Calculations on SrAu<sub>4</sub>In<sub>6</sub> [I-42m] with r2SCAN yield a L* value of 88, a CIELAB red-green coordinate a* of -1, a b* (CIELAB color) of 3 and a chroma C* of 3.
With r2SCAN, we obtain for Ca<sub>2</sub>Ni<sub>4</sub>IrGe<sub>3</sub> [P-4m2] a shortest Ni–Ge bond length of 2.35 Å, a shortest Ni–Ir bond length of 2.43 Å and a shortest Ca–Ni bond length of 3.05 Å.